First-principles data

Within vdW-DF-C09, CdO2Pb (#99) is found to have a mean electron mass of 0.56 electron masses.

Within DFT (LDA), NaBiTi2O6 (I-42m) is found to have a mean electron mass of 0.89 electron masses.

ScGa3O6 (Cm) (+2% biaxial strain in the (001) plane) was studied in DFT-PBEsol, where its mean electron mass equals 0.28 electron masses.

Ga5InN6 (#156) was studied in DFT (LDA), where its mean electron mass equals 0.13 electron masses.